| Formula | Symmetry | Method | Mean Bader atomic volume of barium [Å3] | Mean Bader atomic volume of europium [Å3] | Mean Bader atomic volume of bromine [Å3] |
|---|---|---|---|---|---|
| Ba3EuBr8 | I4/mmm | r2SCAN+rVV10 | 27.4 | 22.0 | 39.1 |